{"compound": "CrVO4-type InPO4", "method": "r2SCANh", "formation enthalpy [eV/atom]": -2.3}
{"compound": "RbCeO2F", "space_group": "P4/mmm", "method": "r2SCAN+rVV10", "formation enthalpy [eV/atom]": -3.3}
{"compound": "TiNb6S8", "space_group": "P2/m", "method": "r²SCAN", "formation enthalpy [eV/atom]": -1.2}
{"compound": "trigonal sodium scandium vanadium oxide Na3ScV2O8", "space_group": "P-3", "method": "r²SCAN", "formation enthalpy [eV/atom]": -2.7}
{"compound": "orthorhombic Ba-Pt-Cd compound BaPtCd2", "space_group": "Cmcm", "method": "GGA-PBE", "formation enthalpy [eV/atom]": -0.5}
{"compound": "tetragonal cadmium aluminum telluride CdAl2Te4", "space_group": "I-42m", "method": "r²SCAN", "formation enthalpy [eV/atom]": -0.6}
{"compound": "tetragonal Pu-Ni-Sn compound Pu2Ni2Sn", "space_group": "P4/mbm", "method": "r²SCAN", "formation enthalpy [eV/atom]": -0.4}
{"compound": "tetragonal lithium calcium tantalum oxide Li2Ca2Ta3O10", "space_group": "I4/mmm", "method": "r²SCAN", "formation enthalpy [eV/atom]": -3.0}